First-principles data

Formula	Space group	Case	Method	Remark	Result
rutile TiO2 with 2 Ga for Ti and 1 O vacancy in 8 formula units	-	lowest arrangement found, (001) film at -2% biaxial strain, space group Cm, the ideal rutile cell's axes a ≤ b, single domain at 0 K and fixed strain	r2SCAN+rVV10 with PBEsol's Born charges and ε∞	this method missed its lab check; functionals disagree on whether it's polar; undoped rutile TiO2 comes out much too soft	effective dielectric constant perpendicular to the film plane over a ±1 MV/cm field range 53.9; out-of-plane ΔP at 1 MV/cm (stiffer polarity) 4.62 μC/cm²; capacitive energy density at 1 MV/cm (E ⊥ film plane, stiffer bias direction) 2.28 J/cm³
GaSb	No. 216	extrinsic-type stacking fault on the (111) plane	PBEsol on r2SCAN geometries	not checked against measurements	fault energy per unit area 42.8 mJ/m²
ruthenium acetylacetonate Ru(acac)3 on ruthenium (0001) precovered with hydrogen at 5.0 atoms/nm²	-	1.59 nm² cell, acac: acetylacetonate	rev-vdW-DF2	the search may have missed a lower arrangement of the layer	shortest interfacial C–Ru bond, adsorbate C to surface Ru 2.16 Å; shortest interfacial O–Ru bond, adsorbate O to surface Ru 2.04 Å; largest C-C bond length inside the adsorbate 1.52 Å; r_max(Ru–O), adsorbate-internal bonds 2.07 Å; r_max(C–O), adsorbate-internal bonds 1.41 Å
the gas-phase reaction Mo(OtBu)6 → Mo(OH)(OtBu)5 + Me2C=CH2	-	-	transition-state theory on PBE0-D3(BJ)	not checked against measurements	log10 k∞ (s⁻¹) at 200 °C -7.5; log10 k∞ (s⁻¹) at 300 °C -3.9; log10 k∞ (s⁻¹) at 400 °C -1.3
TaSi2	No. 180	Cu_Ta	r²SCAN	-	net Bader charge of copper -0.01 e; magnetic moment on the Cu atom 0.0 Bohr magnetons; defect relaxation volume -1.0 Å3; d_min(Cu-Si) 2.42 Å; d_min(Cu-Ta) 2.94 Å
one HCl molecule on suspended single-layer h-BN with a tetravacancy (one N plus its three neighbors) whose 6 edge atoms are substituted with O	-	-	rev-vdW-DF2 on r2SCAN+rVV10 geometries	r2SCAN+rVV10 missed its lab check on the few such cases measured	physical adsorption energy (negative = energetically favorable) -0.350 eV
clean GaAs(001) with the c(4×4)β reconstruction	-	reaction HCl(g) → Cl* + H* (dissociative adsorption) at the two atoms of one dimer (bare As and bare As), middle dimer in its block, cell area 1.28 nm²	r2SCAN+rVV10	-	interatomic distance of the newly created Cl-As bond in the reaction product 2.56 Å; interatomic distance of the newly created H-As bond in the reaction product 1.51 Å
SiF4 adsorbed at the fluorinated (0001) face of α-Al2O3, 15.3 bridging F per square nanometre	-	undissociated, 0.73 molecules/nm²	r2SCAN+rVV10	-	substrate deformation energy E_def,sub 0.00 eV; deformation energy of the adsorbate 0.00 eV; interaction energy between the distorted adsorbate and distorted surface -0.26 eV; nonlocal dispersion contribution to the adsorption energy -0.17 eV; ΔZPE of adsorption 0.01 eV; harmonic wavenumber of the highest-frequency adsorbate mode 1023 cm^-1
pristine Mo(110)	-	MoO2Br2 adsorbed on a full inhibitor layer of aniline (bound by aniline → C6H6N* + ½ H2; 2.6 per nm²), less one molecule per cell,, 1.54 nm² periodic slab model	r2SCAN+rVV10	not checked against measurements	E_ads of the molecule (negative = bound) -5.73 eV
amorphous Si3N4 with surface densities of 4.3 NH2 and 4.3 NH per nm²	-	reaction Hhfac → hfac* + H* (by O-H scission, opening one of the surface's Si-N bonds; Hhfac = hexafluoroacetylacetone (enol)), supercell area 1.16 nm², p_gas = 10 Pa	transition-state theory on ωB97M-V//r2SCAN+rVV10	r2SCAN+rVV10 missed its lab check on sticking probabilities; its edge-sharing tetrahedra may be unusually reactive; one patch of a glass that a learned potential made; the product can fall back, so it assumes a further step that takes 1 s; the slab has a lower form; with estimated vibrations	log10 of the site-normalised net rate (s⁻¹) at 150 °C, parallel reactions not considered -4.0; log10 of the site-normalised net rate (s⁻¹) at 250 °C, parallel reactions not considered -5.9; log10 of the site-normalised net rate (s⁻¹) at 350 °C, parallel reactions not considered -7.2; log10 of the site-normalised net rate (s⁻¹) at 450 °C, parallel reactions not considered -8.1
a-In–Ga–Zn–O with cation ratio In:Ga:Zn = 1:3:2	-	O atom (bonded to 3 Ga and 1 Zn; 2.52 Å from the defect) at an O vacancy holding one H (charge +1; as H on metal; the missing O was bonded to 3 Ga and 1 Zn; nearest metals Ga at 1.8 Å, Ga at 2.2 Å, Ga at 2.3 Å, Zn at 2.3 Å and Ga at 2.9 Å)	LAK on r2SCAN geometries	such values missed their lab check; a learned potential made the glass	¹⁷O quadrupolar coupling constant C_Q -2.70 MHz
clean (-111)-oriented monoclinic HfO2 surface	-	F atom (in C4F5; bonded to C; F-C 1.38 Å; one of 2 alike) of reacted hexafluorobutadiene (split into C4F5 (on Hf and O) and F (on Hf)), θ = 0.76 nm⁻²	r2SCAN ΔSCF on r2SCAN+rVV10 geometries	its lab check passed, but had no case like this; other products may be lower	F 1s core ionization energy (relative to the vacuum level of the surface with no adsorbate, calibrated using one experimental peak) 692.04 eV
gaseous IrI4	-	name: iridium tetraiodide	r2SCAN-D4//ωB97X-D3(BJ)	not checked against measurements; a ground state's spin is unsure	EA_ad 3.69 eV
gaseous NEtMe	-	name: ethylmethylaminyl radical	ωB97X-D3(BJ)	-	zero-point energy 2.901 eV
oxygen atom at a regular site near the amorphous Al2O3/amorphous InGa3Zn2O8 interface	-	0.7 Å into the amorphous Al2O3 from interface 1, total charge +1, reaction: O-H → H on another O, sought towards the channel's middle	HSE	one path at one site in one model; the reactants have a lower arrangement; not checked against measurements	E_TS − E_IS 0.39 eV; energy change of the reaction (products minus reactants) -1.23 eV
Os-rich (1 1 1) antiphase boundary with displacement vector 1/2[1 -1 1] in CsCl-type OsAl	-	-	r2SCAN + Landauer transport	this method missed its lab check on pure metals' clean boundaries	specific resistance 3.59 fΩ m²; mean electron reflectivity 83.2 %; Landauer conductance per unit area 0.2318 ×10¹⁵ S/m²